DFT results

| crystal | symmetry | system | theory | remark | result |
|---|---|---|---|---|---|
| H$_{2}$Mg$_{4}$O$_{5}$ | P$\bar{3}$m1 | sheet, 1 layer thick | PBE+D3(BJ) | - | cleavage energy E$_{cl}$ 0.75 J/m² |
| InSeTeY(11$\bar{2}$0) surface | R3m | film 6.3 angstroms in thickness | GGA-PBEsol | - | CBM depth below vacuum 3.27 eV |
| BiNaSeTe(11$\bar{2}$0) surface | R3m | film 8.7 angstroms in thickness | PW91 | doubtful: it includes the strain energy of another functional's geometry | surface energy per unit area 0.30 J/m² |
| Ge$_{4}$TiV | F222 | - | SevenNet-0 (machine-learned potential) | - | V/N 15.5 Å³ per atom |
| BrMg$_{2}$P(11$\bar{2}$0) surface | R3m | film 12.7 angstroms in thickness | GGA-PBE | - | mean distance to the closest neighbouring atom 2.482 Å; film thickness (nucleus to nucleus) 11.35 Å; shortest interatomic distance 2.372 Å |
| BeSe$_{2}$Zn(110) surface | I$\bar{4}$2d | film 3.9 angstroms in thickness | HSE06@PBE | - | computed band gap E$_{g}$ 4.03 eV |
| zinc-blende ZnS | F$\bar{4}$3m | Zn$_\text{i}^{0}$, 32-atom supercell, Zn-rich conditions | GGA-PBE | - | energy of formation 3.71 eV |
| Mo$_{2}$W$_{3}$(100) surface | C2/m | film 13.0 angstroms in thickness | GGA-PBE | - | electron work function 4.34 eV |
| Cd$_{2}$CoNiSb$_{8}$ | P$\bar{1}$ | - | GGA-PBE | - | V/N 24.6 Å³ per atom |
| VWSi4 | C2/m | (110) surface, 11.7 Å film | GGA-PBEsol | - | near-Fermi-level density of states (DOS, window half-width ≈ 0.2 eV) 0.503 states/eV per atom |
| AlAu$_{4}$(10$\bar{1}$1) surface | R$\bar{3}$m | film 5.1 angstroms in thickness | EAM (force field) | - | surface energy per unit area 1.01 J/m² |
| CrPSe$_{4}$ | C2/m | - | rev-vdW-DF2 | - | average layer-to-layer distance 6.329 Å |